Simulation summary

[LAK on r2SCAN geometries] amorphous indium gallium zinc oxide with an atomic ratio of In:Ga:Zn = 2:1:2, O atom (bonded to 1 In and 3 Zn; 3.50 Å from the defect) at an O vacancy holding two H (charge 0; as two H on metals; the missing O was bonded to 1 In, 1 Ga and 2 Zn; nearest metals Zn at 2.0 Å, Zn at 2.0 Å, Ga at 2.5 Å, In at 2.8 Å and Zn at 3.1 Å) (remark: such values missed their lab check; a learned potential made the glass; includes a lasting rearrangement of the glass): NQCC C_Q for ¹⁷O = 1.49 MHz
[LDA] wurtzite AlN with C on 2.08% of the anion sites and O on 2.08% of the anion sites, stress-free, Al48CN46O cell (remark: the same calculation in r2SCAN+rVV10 missed its lab check): kt2 (electromechanical coupling) = 6.5 %
[rev-vdW-DF2 on r2SCAN+rVV10 geometries] amorphous Si3N4, reaction Si-N + H2 → Si-H + H-N of one molecule with one Si-N bond, at one 1.74 Å bond picked as typical, with the attacked Si bonded to 4 N, and the leaving N to 3 Si at angles of 109° and 130° to the bond (remark: the same calculation in r2SCAN+rVV10 missed its lab check on reaction energies; a learned potential made the glass; the attacked bond doesn't fully break): reaction energy ΔE referenced to the isolated molecule and the bare glass, negative if favorable = 1.46 eV
[RPBE//r2SCAN+rVV10] Si(100)-(2×1), with one F on each dimer atom, etch step (*Si)2(*SiF)Si• + SF6(g) → (*Si)2(*SiF)SiF + SF5(g) (the dangling bond taking F from SF6), 1.18 nm² cell (remark: r2SCAN+rVV10 missed its lab check on barriers; its electronic state is in doubt; semilocal DFT tends to lower or remove radicals' barriers): activation energy of the reverse reaction, measured from the adsorbed products = 1.72 eV
[optB88-vdW//rev-vdW-DF2] loss of one H atom from adsorbed CH₃C(CH₃)OH to the Cu(111) surface, leaving CH₃C(CH₃)O* and H* (remark: the same calculation in rev-vdW-DF2 missed its lab check): activation barrier relative to the adsorbed reactant = 0.44 eV
[RPBE//r2SCAN+rVV10] Si₀.₅Ge₀.₅(100)-(2×1) surface, each dimer atom capped by one Cl, etch step Cl2(g) → 2 Cl (together on the site's own Si), with the surface's Ge-Si (the named bond) and Si-Cl parted (the first reaction of Cl2 near the Si-Ge back bond of (*Ge)(*Si)SiCl2; once the site has reacted with 1 Cl2), 1.22 nm^2 surface supercell (remark: not checked against measurements; includes the strain of a crowded layer; one random arrangement of the alloy): ΔE_ads before reaction (negative if bound) = 0.14 eV, E(product) − E(separated reactants) = -0.64 eV
[r2SCAN] Au in Fm3̄m, No. 225, free-standing [110] NW (diameter 0.48 nm), 3 atoms/cell: density of states at the Fermi level = 0.540 states/(eV atom)
[r2SCAN molecular dynamics] adsorbate-free monoclinic HfO₂(1̄11), one impact of a neutral 15 eV Ar atom, incident along the normal, aimed at a point 0.1 Å from the middle of the widest gap between the top atoms, on a line that passes 0.30 Å from O 2.0 Å below the top and 1.78 Å from Hf 1.5 Å below the top, slab at 0 K (remark: not checked against measurements; one trajectory, not a mean): final kinetic energy of the scattered Ar atom = 7.45 eV, percentage of initial kinetic energy retained by the reflected argon = 49.6 %, polar exit angle θf of scattered Ar, measured from the normal = 5 deg, total scattering angle of reflected Ar with respect to the incident beam direction = 175 deg